Simulation summary

* SiO2 on the polar faces of 4H-SiC (model 4), regular C-C bond with added NH (charge 0; 0.1 Å into the 4H-SiC from the interface at the Si face (0001) of 4H-SiC; nearest its centre are N at 0.9 Å, C at 0.9 Å and H at 1.2 Å) in a stack: PBEsol on HSE06 geometries (remark: atoms' shifts narrowly missed their lab check; one small model of the interface; a bond of the stack has broken; the named bond stays whole, and another breaks) initial-state C 1s XPS shift produced by the defect at a single atomic site 0.9 Å from its center 0.94 eV, initial-state C 1s XPS shift produced by the defect at a single atomic site 1.5 Å from its center -0.09 eV, initial-state C 1s XPS shift produced by the defect at a single atomic site 2.2 Å from its center -0.08 eV, initial-state C 1s XPS shift produced by the defect at a single atomic site 2.3 Å from its center -0.08 eV, initial-state Si 2p XPS shift produced by the defect at a single atomic site 2.5 Å from its center 0.05 eV, initial-state Si 2p XPS shift produced by the defect at a single atomic site 2.6 Å from its center -0.01 eV